DFT results

HSE06 run on wurtzite GaN, boron-calcium pair (B(Ga)–Ca(Ga)), charge 0, spin 1/2, about Cs symmetry, nucleus: N with 4 Ga at 1.94 to 1.95 Å, 2.99 Å from the atom with the most spin, mean of 2 alike (remark: the sign means little, as η is near 1) finished: quadrupole coupling eQVzz/h of ¹⁴N = -0.12 MHz, field-gradient asymmetry η = 0.92